Crystal & Symmetry & lab value & Functional & Remark & Formation energy [eV/atom] \\
\hline
MgGa2Se4 & I-42m & - & r2SCAN+D3(BJ) & doubtful: it includes the strain energy of another functional's geometry & -0.92 \\
cubic Sr2LuPO6 & Fm-3m, #225 & - & MS0 & - & -3.01 \\
hexagonal La-Au-Sn compound LaAuSn & P63/mmc, #194 & - & HSE06 & doubtful: it includes the strain energy of another functional's geometry & -0.94 \\
tetragonal In2BC2 & I4/mmm, #139 & - & HSE06 & - & 0.82 \\
Hf2TiRu3Fe3Sn3 & Imm2 & - & SevenNet-0 (machine-learned potential) & - & -0.40 \\
NiAg4Cu2 & I4/mmm & - & HSE06 & - & 0.23 \\
Cu2SiSe3 & Cmc21 & - & PBEsol & - & -0.27 \\
Mo4Al3Pt & Cmm2 & - & PET-OMat-S (machine-learned potential) & - & -0.23 \\
rhombohedral Co3IrSb4Te4 & R3, #146 & - & HSE06 & - & -0.29 \\
monoclinic CuSe2O5 & C2/c, #15 & - & rVV10 & not the ground state & -0.79 \\
tetragonal LaAsO4 & I41/amd, #141 & LaAsO4 (P21/c): formation enthalpy -1556.9 kJ/mol (298 K) & HSE06 & doubtful: it includes the strain energy of another functional's geometry & -2.50 \\
Pt2CuZn & Fm-3m & - & HSE06 & - & -0.50 \\
YTlSTe & R3m & - & HSE06 & - & -1.43 \\
tetragonal magnesium platinum silicide (MgPt6Si) & P4/mmm, #123 & - & MACE-MPA-0 (machine-learned potential) & - & -0.49 \\
orthorhombic scandium indium aluminum nitride (ScIn2AlN4) & Cmmm, #65 & - & LDA & doubtful: it includes the strain energy of another functional's geometry & -1.04 \\
half-Heusler ZrIrAs & - & - & RPA@r2SCAN & - & -0.98 \\